First-principles data

r2SCAN gives CdZr4(PO4)6 [R-3] (remark: without LO-TO splitting) a top optical phonon of 1248 cm-1.